Computed values

| Crystal | Space group | Functional | Formation enthalpy [eV atom⁻¹] |
|---|---|---|---|
| monoclinic Ti2PoSe6 | #12 | r²SCAN+rVV10 | -0.86 |